Relaxed structures from a DFT study of Nb on Si's site at the Si core of the 30° Shockley partial in SiC (F-43m)

They can include metastable forms and reference structures, such as a clean host or a free molecule. Learned potentials proposed many of the starting structures, and made any amorphous part.

The defect in the dipole's cell (C288NbSi287, net moment 1 μB), relaxed in r2SCAN:
576
Lattice="16.4965 -15.1155 0.7512 15.6266 15.1155 -0.6638 0 0 12.3218" pbc="T T T"
C 9.609 7.232 -0.282
Si 20.341 5.347 -0.165
C 20.322 7.226 -0.17
Si 11.41 7.847 -0.191
Si 22.092 7.862 -0.225
C 11.434 9.739 -0.166
Si 13.273 2.823 -0.095
Si 18.617 2.83 -0.082
C 13.225 4.707 -0.146
C 18.573 4.713 -0.125
Si 15.005 5.335 -0.124
C 14.989 7.222 -0.133
Si 16.769 7.849 -0.128
C 16.775 9.736 -0.101
Si 13.231 10.371 -0.103
Si 18.552 10.362 -0.12
C 18.574 12.247 -0.067
Si 11.667 0.3 0.038
C 13.307 12.263 -0.012
Si 15.09 12.899 -0.003
C 9.975 -0.362 0.114
Si 9.988 -2.251 0.229
Si 20.618 -2.188 0.172
C 24.336 -2.75 0.299
Si 8.252 -4.814 0.368
Si 24.319 -4.674 0.37
C 8.274 -2.994 0.362
C 6.463 -5.39 0.456
Si 4.71 -2.233 0.55
Si 26.178 -2.165 0.684
C 4.738 -0.337 0.661
Si 3.052 0.319 0.748
C 31.695 -0.32 0.855
Si 29.943 0.324 0.914
C 3.239 2.211 0.916
C 26.32 -0.276 0.987
Si 5.06 2.821 0.975
C 5.1 4.715 1.056
Si 26.526 2.912 1.156
C 26.544 4.779 1.181
Si 6.905 5.321 1.185
Si 8.71 7.875 1.232
C 7.37 -0.501 1.26
C 8.786 2.146 1.315
C 24.755 2.356 1.263
C 10.526 4.701 1.323
Si 22.993 5.393 1.293
C 22.982 7.26 1.3
Si 10.566 2.809 1.381
Si 21.271 2.847 1.402
C 15.905 4.709 1.424
C 21.235 4.73 1.367
Si 12.316 5.33 1.378
Si 17.678 5.338 1.415
C 12.309 7.219 1.362
C 17.66 7.222 1.408
Si 14.097 7.848 1.405
Si 19.434 7.85 1.381
C 14.113 9.738 1.435
C 19.433 9.73 1.402
C 23.093 -0.304 1.487
Si 19.597 0.321 1.547
C 14.181 2.193 1.468
C 19.515 2.206 1.463
Si 15.952 2.824 1.47
Si 15.899 10.368 1.452
C 15.95 12.258 1.521
Si 17.731 12.894 1.504
C 12.524 -0.325 1.616
C 17.842 -0.318 1.578
Si 9.002 0.27 1.57
Si 14.279 0.308 1.578
Si 24.734 0.536 1.601
C 14.409 -12.896 1.705
Si 16.191 -12.269 1.679
C 16.234 -10.379 1.735
Si 18.02 -9.753 1.744
Si 16.217 -4.718 1.736
C 16.168 -2.834 1.684
C 21.559 -2.82 1.748
Si 12.607 -2.21 1.704
Si 17.936 -2.203 1.678
Si 12.691 -9.73 1.786
C 12.69 -7.851 1.801
C 18.032 -7.862 1.764
Si 14.464 -7.229 1.767
Si 19.82 -7.237 1.796
C 14.444 -5.346 1.752
C 19.811 -5.345 1.774
Si 10.886 -4.733 1.817
Si 21.598 -4.71 1.818
C 10.853 -2.852 1.781
Si 7.36 -2.302 1.842
Si 23.339 -2.153 1.762
C 23.417 -7.883 1.912
Si 9.134 -7.244 1.901
C 9.123 -5.377 1.912
C 25.223 -5.326 1.951
Si 5.577 -4.763 2.011
C 5.592 -2.891 2.039
Si 27.032 -4.727 2.11
Si 5.8 0.274 2.116
C 27.078 -2.833 2.211
Si 28.899 -2.214 2.276
C 2.196 -0.326 2.283
Si 0.45 0.317 2.336
C 29.038 -0.318 2.43
Si 27.304 0.329 2.53
C 5.99 2.154 2.505
C 27.381 2.231 2.662
Si 25.659 5.392 2.741
Si 7.817 2.745 2.778
Si 23.89 2.951 2.832
C 7.814 4.664 2.762
C 23.876 4.803 2.821
Si 9.608 5.319 2.835
C 9.61 7.227 2.8
C 22.164 2.226 2.942
C 13.222 4.7 2.934
Si 20.342 5.35 2.915
C 14.991 7.219 2.947
C 20.324 7.231 2.91
Si 11.408 7.848 2.886
Si 22.094 7.87 2.856
C 11.427 9.745 2.908
Si 22.223 0.333 3.038
C 11.483 2.182 2.963
C 16.855 2.197 3.021
Si 13.267 2.815 2.987
Si 18.618 2.831 2.998
C 18.574 4.715 2.955
Si 15.004 5.332 2.957
Si 16.772 7.849 2.953
C 16.783 9.737 2.979
Si 13.222 10.368 2.976
Si 18.563 10.366 2.96
C 18.609 12.258 3.013
C 15.189 -0.321 3.123
C 20.485 -0.309 3.112
Si 11.584 0.301 3.131
Si 16.942 0.312 3.104
C 13.27 12.261 3.056
Si 15.067 12.896 3.072
C 17.064 -12.903 3.208
Si 18.859 -12.274 3.216
C 13.507 -2.84 3.243
C 18.851 -2.832 3.239
Si 15.266 -2.206 3.211
C 9.79 -0.343 3.215
Si 13.533 -12.262 3.264
C 13.568 -10.372 3.31
C 18.907 -10.383 3.284
Si 20.703 -9.762 3.337
Si 15.348 -9.747 3.284
C 15.354 -7.859 3.303
Si 17.135 -7.234 3.3
C 11.783 -5.356 3.343
C 17.118 -5.346 3.284
Si 13.549 -4.722 3.293
Si 18.899 -4.719 3.297
Si 9.943 -2.219 3.314
Si 20.627 -2.194 3.251
C 10.03 -7.861 3.416
C 20.721 -7.864 3.351
Si 11.8 -7.232 3.353
Si 22.517 -7.238 3.424
C 22.522 -5.328 3.387
C 24.332 -2.747 3.391
C 6.455 -5.372 3.537
Si 8.217 -4.734 3.455
Si 24.319 -4.676 3.453
C 8.18 -2.816 3.454
Si 4.773 -2.242 3.627
Si 26.182 -2.185 3.734
C 4.951 -0.349 3.717
Si 3.151 0.303 3.811
C 31.66 -0.323 3.938
Si 29.912 0.318 4.001
Si 24.773 0.529 3.965
C 3.263 2.198 3.99
Si 5.074 2.809 4.048
C 26.418 -0.317 4.067
C 5.105 4.708 4.129
Si 26.537 2.904 4.234
C 24.78 2.344 4.349
C 26.549 4.773 4.259
Si 6.906 5.317 4.262
Si 8.708 7.87 4.312
C 8.751 2.125 4.414
C 10.518 4.689 4.405
C 21.233 4.73 4.447
Si 22.991 5.392 4.378
C 12.308 7.208 4.435
C 22.981 7.259 4.379
C 14.183 2.192 4.547
C 19.511 2.205 4.543
Si 10.552 2.793 4.468
Si 15.953 2.823 4.549
Si 21.267 2.848 4.484
C 15.905 4.708 4.505
Si 12.313 5.321 4.456
Si 17.678 5.338 4.496
C 17.659 7.221 4.489
Si 14.095 7.844 4.482
Si 19.432 7.848 4.462
C 14.112 9.734 4.51
C 19.43 9.727 4.486
Si 15.898 10.366 4.528
C 23.192 -0.273 4.592
Si 14.282 0.308 4.64
Si 19.586 0.32 4.634
C 15.946 12.257 4.587
Si 17.73 12.894 4.572
C 12.531 -0.328 4.664
C 17.834 -0.318 4.661
C 14.397 -12.901 4.784
Si 16.182 -12.27 4.759
C 16.229 -10.38 4.815
Si 18.016 -9.752 4.824
C 18.03 -7.861 4.844
Si 14.463 -7.23 4.848
C 14.442 -5.347 4.834
Si 16.215 -4.72 4.816
C 10.854 -2.857 4.836
C 16.164 -2.835 4.764
C 21.566 -2.81 4.827
Si 12.607 -2.213 4.771
Si 17.93 -2.204 4.755
Si 8.929 0.261 4.822
Si 12.692 -9.733 4.867
C 12.69 -7.853 4.883
Si 19.819 -7.236 4.877
C 19.811 -5.342 4.854
Si 10.886 -4.736 4.884
Si 21.6 -4.705 4.898
Si 23.357 -2.142 4.853
C 23.415 -7.888 4.991
Si 9.133 -7.246 4.962
C 9.124 -5.381 4.957
C 25.218 -5.333 5.032
Si 5.574 -4.768 5.104
Si 7.338 -2.296 5.105
Si 27.027 -4.737 5.188
C 5.58 -2.901 5.153
C 27.062 -2.843 5.268
C 2.206 -0.324 5.326
Si 28.882 -2.214 5.357
Si 0.454 0.315 5.39
Si 5.722 0.29 5.369
C 29.007 -0.318 5.531
Si 27.25 0.333 5.626
C 5.957 2.177 5.604
C 7.341 -0.489 5.684
C 27.377 2.228 5.744
C 7.807 4.669 5.844
Si 25.654 5.391 5.818
Si 7.797 2.757 5.869
Si 23.895 2.907 5.901
C 23.879 4.779 5.896
Si 9.604 5.316 5.916
C 9.608 7.221 5.879
Si 22.091 7.862 5.936
C 11.5 2.184 6.042
C 22.158 2.226 6.016
C 13.224 4.706 6.015
C 18.572 4.713 6.037
Si 15.005 5.334 6.037
Si 20.34 5.347 5.995
C 14.989 7.221 6.028
C 20.322 7.225 5.991
Si 11.41 7.833 5.959
Si 16.769 7.848 6.034
C 11.434 9.715 5.971
Si 18.551 10.361 6.041
Si 22.253 0.344 6.1
C 16.853 2.196 6.103
Si 13.273 2.822 6.066
Si 18.617 2.83 6.079
C 16.775 9.735 6.06
Si 13.224 10.362 6.051
C 18.574 12.246 6.094
C 13.285 12.255 6.123
Si 15.078 12.895 6.145
C 15.172 -0.321 6.207
C 20.497 -0.305 6.174
Si 11.667 0.299 6.199
Si 16.933 0.31 6.186
C 17.065 -12.905 6.281
Si 13.528 -12.267 6.346
Si 18.862 -12.277 6.29
C 13.497 -2.836 6.324
C 18.838 -2.833 6.311
Si 15.261 -2.206 6.292
Si 20.607 -2.192 6.316
C 9.974 -0.363 6.275
C 13.566 -10.377 6.391
C 18.906 -10.386 6.359
Si 15.345 -9.75 6.366
Si 20.703 -9.77 6.413
C 15.352 -7.862 6.383
C 20.719 -7.871 6.43
Si 11.796 -7.23 6.433
Si 17.132 -7.236 6.381
C 11.774 -5.35 6.424
C 17.115 -5.349 6.363
Si 13.544 -4.72 6.374
Si 18.893 -4.72 6.375
Si 9.988 -2.252 6.39
C 10.021 -7.85 6.494
Si 22.513 -7.245 6.504
C 22.513 -5.336 6.468
Si 8.252 -4.814 6.53
Si 24.309 -4.686 6.532
C 8.274 -2.994 6.523
C 24.308 -2.762 6.47
C 6.463 -5.39 6.617
Si 4.709 -2.234 6.712
Si 26.147 -2.186 6.79
C 4.738 -0.337 6.822
Si 3.051 0.318 6.909
C 31.686 -0.323 7.012
C 26.305 -0.296 7.149
Si 29.932 0.317 7.068
C 3.238 2.209 7.077
Si 5.058 2.818 7.135
C 5.097 4.71 7.217
Si 26.523 2.9 7.306
C 26.542 4.771 7.335
Si 6.902 5.314 7.346
C 7.37 -0.502 7.421
C 24.751 2.346 7.426
Si 8.704 7.862 7.391
C 8.785 2.144 7.476
Si 10.566 2.808 7.542
C 10.526 4.699 7.485
C 21.235 4.729 7.527
Si 12.315 5.329 7.539
Si 22.993 5.392 7.45
C 12.307 7.218 7.521
C 22.982 7.259 7.459
Si 19.433 7.85 7.542
C 23.08 -0.311 7.649
C 14.181 2.193 7.63
C 19.514 2.204 7.623
Si 15.952 2.824 7.631
Si 21.27 2.846 7.561
C 15.904 4.709 7.586
Si 17.678 5.338 7.577
C 17.659 7.222 7.569
Si 14.094 7.848 7.565
C 14.109 9.739 7.594
C 19.432 9.73 7.563
Si 15.896 10.368 7.61
C 17.841 -0.319 7.738
Si 9.002 0.269 7.731
Si 14.279 0.308 7.74
Si 19.596 0.319 7.705
C 15.941 12.258 7.674
Si 17.726 12.894 7.661
Si 16.186 -12.273 7.838
C 16.166 -2.835 7.843
Si 17.933 -2.205 7.835
C 12.524 -0.326 7.778
Si 24.724 0.524 7.772
C 14.404 -12.902 7.862
C 16.23 -10.383 7.895
Si 18.015 -9.758 7.904
Si 12.689 -9.735 7.946
C 18.026 -7.868 7.924
Si 14.462 -7.231 7.927
C 19.796 -5.354 7.933
C 14.442 -5.348 7.912
Si 16.215 -4.721 7.895
C 10.854 -2.852 7.942
C 21.505 -2.831 7.886
Si 12.607 -2.21 7.865
Si 23.267 -2.175 7.9
C 12.688 -7.855 7.961
Si 19.812 -7.245 7.956
Si 10.886 -4.733 7.978
Si 21.577 -4.72 7.973
Si 7.36 -2.303 8.004
C 23.411 -7.894 8.073
Si 9.134 -7.245 8.061
C 9.123 -5.377 8.073
C 25.213 -5.345 8.109
Si 5.577 -4.763 8.172
Si 27.036 -4.773 8.245
C 5.592 -2.892 8.201
C 27.121 -2.909 8.243
Si 5.799 0.274 8.277
Si 28.898 -2.22 8.419
C 2.193 -0.326 8.442
Si 0.445 0.315 8.494
C 29.035 -0.323 8.59
Si 27.31 0.338 8.696
C 5.99 2.153 8.666
C 27.385 2.244 8.811
Si 7.817 2.744 8.939
C 7.813 4.662 8.924
Si 25.66 5.39 8.899
Si 23.886 2.958 8.988
C 23.875 4.808 8.978
Si 9.607 5.318 8.997
C 9.609 7.226 8.961
Si 11.407 7.847 9.049
Si 22.094 7.869 9.016
C 11.483 2.183 9.125
C 22.162 2.226 9.102
Si 13.267 2.817 9.149
C 13.221 4.704 9.097
C 18.575 4.714 9.116
Si 15.004 5.334 9.118
Si 20.343 5.349 9.075
C 14.989 7.222 9.108
C 20.324 7.23 9.071
Si 16.771 7.851 9.114
C 11.426 9.743 9.07
C 16.78 9.739 9.139
Si 13.221 10.372 9.136
Si 18.561 10.367 9.121
Si 22.218 0.333 9.197
C 16.856 2.196 9.182
Si 18.619 2.83 9.159
C 13.27 12.266 9.213
C 18.605 12.258 9.172
Si 15.067 12.898 9.229
C 15.19 -0.322 9.285
C 20.481 -0.311 9.273
Si 11.584 0.302 9.292
Si 16.943 0.311 9.266
C 17.06 -12.905 9.367
Si 13.532 -12.258 9.42
Si 18.856 -12.277 9.376
C 18.902 -10.388 9.445
Si 15.347 -9.747 9.445
C 17.114 -5.349 9.445
C 13.508 -2.84 9.404
C 18.84 -2.835 9.401
Si 15.268 -2.206 9.373
Si 20.609 -2.198 9.406
C 9.791 -0.343 9.376
C 13.568 -10.37 9.47
Si 20.697 -9.77 9.497
C 15.352 -7.86 9.464
C 20.711 -7.877 9.511
Si 11.801 -7.233 9.513
Si 17.132 -7.236 9.461
C 11.784 -5.356 9.503
C 22.49 -5.36 9.544
Si 13.55 -4.722 9.454
Si 18.892 -4.723 9.458
C 24.136 -2.815 9.481
Si 9.944 -2.219 9.475
C 10.031 -7.862 9.575
Si 22.502 -7.256 9.583
Si 8.217 -4.734 9.616
Si 24.272 -4.705 9.597
C 8.18 -2.816 9.615
C 6.456 -5.372 9.698
Si 4.771 -2.243 9.787
Nb 26.116 -2.175 9.903
C 4.95 -0.349 9.877
Si 3.15 0.303 9.971
C 31.66 -0.321 10.099
Si 24.767 0.564 10.148
Si 29.913 0.323 10.163
C 3.262 2.198 10.151
Si 5.074 2.809 10.209
C 26.45 -0.159 10.29
C 5.104 4.708 10.29
Si 26.542 2.909 10.396
C 26.551 4.778 10.42
Si 6.907 5.318 10.423
C 24.772 2.375 10.512
Si 22.992 5.395 10.539
C 22.982 7.26 10.54
Si 8.709 7.876 10.47
C 8.751 2.126 10.576
Si 10.552 2.795 10.629
Si 21.267 2.848 10.646
C 10.518 4.691 10.568
C 21.234 4.73 10.608
Si 12.313 5.326 10.62
C 12.306 7.218 10.603
C 17.659 7.221 10.649
Si 14.095 7.848 10.645
Si 19.433 7.849 10.623
C 19.43 9.728 10.647
C 14.183 2.193 10.708
C 19.512 2.205 10.705
Si 15.953 2.824 10.71
C 15.905 4.709 10.665
Si 17.679 5.338 10.657
C 14.11 9.74 10.673
Si 15.898 10.369 10.689
C 15.944 12.26 10.75
Si 17.729 12.896 10.733
C 12.532 -0.328 10.825
C 17.835 -0.319 10.824
C 23.188 -0.272 10.753
Si 14.283 0.308 10.802
Si 19.587 0.319 10.797
C 14.395 -12.896 10.944
Si 16.182 -12.269 10.919
C 16.166 -2.835 10.928
Si 12.608 -2.212 10.932
Si 17.932 -2.204 10.921
C 16.229 -10.379 10.976
Si 18.015 -9.752 10.985
Si 12.695 -9.729 11.028
C 18.028 -7.862 11.005
C 12.691 -7.85 11.044
Si 14.464 -7.228 11.01
Si 19.816 -7.239 11.038
C 14.443 -5.345 10.996
C 19.805 -5.346 11.016
Si 10.887 -4.736 11.045
Si 16.216 -4.719 10.979
C 10.855 -2.857 10.997
C 21.54 -2.815 10.995
Si 23.319 -2.149 11
Si 8.929 0.262 10.983
Si 9.135 -7.247 11.122
C 9.125 -5.381 11.118
Si 21.591 -4.712 11.059
C 23.416 -7.886 11.151
C 25.218 -5.316 11.185
Si 5.574 -4.768 11.264
C 5.579 -2.901 11.313
Si 7.337 -2.296 11.265
Si 27.038 -4.734 11.36
Si 28.929 -2.2 11.546
C 2.207 -0.323 11.487
Si 5.722 0.291 11.53
C 27.165 -2.85 11.556
Si 0.456 0.317 11.551
C 29.022 -0.302 11.703
C 7.341 -0.489 11.844
Si 27.277 0.392 11.825
C 5.957 2.178 11.765
C 27.39 2.268 11.924
Si 7.798 2.76 12.03
C 7.808 4.673 12.005
Si 25.656 5.395 11.98
Si 23.892 2.92 12.066
C 23.878 4.789 12.06
Si 9.605 5.323 12.078
C 11.5 2.185 12.203
C 22.16 2.228 12.179
C 20.5 -0.304 12.34
Si 16.934 0.311 12.348
Si 22.255 0.346 12.265
C 16.854 2.196 12.264
C 17.066 -12.902 12.441
C 15.173 -0.32 12.368
Si 13.538 -12.25 12.512
Si 18.862 -12.275 12.451
C 18.908 -10.383 12.52
Si 15.35 -9.744 12.527
C 15.356 -7.857 12.545
Si 17.135 -7.233 12.543
C 17.118 -5.346 12.526
Si 13.545 -4.719 12.535
Si 18.898 -4.718 12.54
C 13.498 -2.835 12.486
C 18.847 -2.831 12.483
Si 15.262 -2.205 12.454
C 13.573 -10.365 12.553
Si 20.705 -9.767 12.574
C 20.722 -7.867 12.59
Si 11.797 -7.228 12.595
C 11.775 -5.348 12.585
C 22.521 -5.329 12.627
C 10.022 -7.848 12.656
Si 22.517 -7.239 12.664
